First-principles data

At the r²SCAN+rVV10 level, the (110) facet of maslovite (BiPtTe) shows an E_surf of 0.81 J m-2.
According to r²SCAN, the (321) surface of Zr2Ir (space group I4/mcm) has an E_surf of 1.99 J m-2.
According to r²SCAN, tetragonal CaPdBi2(102) (space group P4/nmm, #129) has an E_surf of 0.62 J m-2.
According to r²SCAN+U, the (001) surface of Ruddlesden–Popper Sr3Ti2O7 (space group I4/mmm) has an E_surf of 0.74 J m-2.
According to r²SCAN, cubic MnCu3(100) (space group Pm-3m, #221) has an E_surf of 1.57 J m-2.
At the r²SCAN level, hexagonal LuMn6Sn6(10-11) (space group P6/mmm, #191) shows an E_surf of 0.94 J m-2.
At the r²SCAN+rVV10 level, monoclinic Ag4TeSe5(111) (space group Pm, #6) shows an E_surf of 0.39 J m-2.
According to r²SCAN+rVV10, the (11-1) surface of AuGaTeSe (space group Cc) has an E_surf of 0.50 J m-2.
According to r²SCAN, tetragonal LiSc3O4(100) (space group I4/mmm, #139) has an E_surf of 1.18 J m-2.
At the r²SCAN+rVV10 level, PbCl2-type barium iodide(011) shows an E_surf of 0.30 J m-2.
According to r²SCAN, monoclinic AgPtO2(10-2) (space group P2/m, #10) (remark: may be polar) has an E_surf of 1.01 J m-2.
According to r²SCAN, trigonal CaBeO2(10-10) (space group P3121, #152) has an E_surf of 1.45 J m-2.
At the r²SCAN level, trigonal K2BaBi3O9(11-20) (space group P-3m1, #164) shows an E_surf of 1.01 J m-2.
According to r²SCAN+rVV10, monoclinic Sr2InGe(10-1) (space group P21/m, #11) has an E_surf of 0.49 J m-2.
According to r²SCAN+rVV10, orthorhombic Cs2Rb2O(111) (space group Pbam, #55) has an E_surf of 0.07 J m-2.
At the r²SCAN level, the (20-1) facet of monoclinic La2Ti2O7 (lanthanum dititanate) (space group C2/m, #12) (remark: may be polar) shows an E_surf of 1.14 J m-2.
According to r²SCAN, orthorhombic Fe2Co3Si(100) (space group Cmmm, #65) has an E_surf of 2.42 J m-2.
At the r²SCAN level, the (0001) surface of Nb2Mn3Al (space group P63/mmc) shows an E_surf of 2.24 J m-2.
According to r²SCAN+rVV10, orthorhombic NaAuIn2(021) (space group Cmcm, #63) has an E_surf of 0.77 J m-2.
According to r²SCAN+rVV10, rhombohedral CaGeSe2(10-11) (space group R-3m, #166) has an E_surf of 0.48 J m-2.
According to r²SCAN, orthorhombic YPb2(010) (space group Cmcm, #63) has an E_surf of 0.71 J m-2.
According to r²SCAN, monoclinic La3As2Te(131) (space group C2/m, #12) has an E_surf of 0.57 J m-2.
At the r²SCAN level, tetragonal Sc3TaRu4(103) (space group I4/mmm, #139) shows an E_surf of 2.46 J m-2.
At the r²SCAN level, tetragonal YAg4Al2(101) (space group I4/mmm, #139) shows an E_surf of 1.20 J m-2.